DFT results

compound	symmetry	system	method	remark	result	expt.
V2SiAs2S2	P-6m2, #187	-	PET-MAD-S 1.6 (machine-learned potential)	-	volume 17.8 Å³/atom	-
La2NBi	P4/nmm	-	optPBE-vdW	-	density of states within about 0.2 eV of the Fermi level 0.111 states/eV per atom	-
Si2H7NS	Cc	+0.75% biaxial strain in the (001) plane	r²SCAN+rVV10	doubtful	hole mass (harmonic mean over directions) 1.798 m_e	-
β-cristobalite silicon(IV) oxide	I-42d, #122	-1.2% biaxial strain in the (100) plane	GLLB-SC	-	hole mass (harmonic mean over directions) 3.132 m_e	-
calcium nickel oxide CaNiO2	P4/mmm, #123	at 4 GPa	r2SCAN	-	lattice constant a 3.738 Å; lattice constant c 3.158 Å; density 4.921 g/cm³; mean distance to the nearest neighbour 2.013 Å	-
C4H6N10	P21/c	-	rVV10	-	energy of formation 0.01 eV/atom	-
Gd2NiZn3 intermetallic	Pmm2, #25	+1.5% uniaxial strain along [010]	PBEsol	-	density of states within about 0.2 eV of the Fermi level 0.786 states/eV per atom; spin polarisation near the Fermi level 0.55 %; largest spin moment on one atom 6.838 μB; energy relative to the unstrained cell 1.139 meV/atom; uniaxial stress, positive in tension 1.464 GPa	-
AgH4C2N3Te2	P21/c	-	SevenNet-0+D3(BJ) (machine-learned potential)	doubtful: it relaxed to a cell whose proportions differ from the given one's by over 8%	lowest optical phonon at the zone centre (negative if imaginary) 18.66 cm⁻¹	-
BaSiN2	I-42d, #122	-	HSE12	-	mean electron mass 0.74 m_e	-
WBi2 intermetallic	I4/mcm, #140	-	PBEsol	-	energy of formation 0.58 eV/atom	-
chromium cobalt germanide CrCo2Ge	P4/mmm, #123	+1.6% biaxial strain in the (110) plane	AM05	-	net moment 1.00 μB/atom	-
Mg4RhHg2Ag intermetallic	R-3m, #166	-	SevenNet-0 (machine-learned potential)	-	elastic constant C44 9.54 GPa; Poisson's ratio (Hill average) 0.420; longitudinal speed of sound in a polycrystal 3.260 km/s; transverse speed of sound in a polycrystal 1.211 km/s; elastic Debye temperature 154.2 K	-
ordered Mg2PdGa0.5Al0.5	P-6, #174	-	HSE06	-	computed band gap 0.00 eV	-
MoCl3 (molybdenum(III) chloride)	Pm-3m, #221	-	r2SCAN	-	lattice constant a 4.775 Å; density 3.086 g/cm³; mean distance to the nearest neighbour 2.387 Å; shortest distance from Mo to its first shell of neighbours 2.387 Å; longest distance from Mo to its first shell of neighbours 2.387 Å	MoCl3 (phase not stated): density = 3.74 g/cm³
GdAg2In intermetallic	Fm-3m, #225	+6.75% shear strain between [110] and [001]	PET-OMat-S (machine-learned potential)	-	energy relative to the unstrained cell 10.59 meV/atom; shear stress 2.360 GPa	-
Ti3Ga5	Pmmm	-	PBEsol+DMFT	-	largest lasting moment of a d shell in the paramagnet 0.266 μB; largest instantaneous moment of a d shell 1.647 μB; mass enhancement of the quasiparticles 1.201	-